Simulation summary

CdZnSe2 (P-4m2); Stillinger-Weber (force field); energy of mixing ΔE_mix (reference states: ZnSe and CdSe, both in space group F-43m) 14.24 meV/atom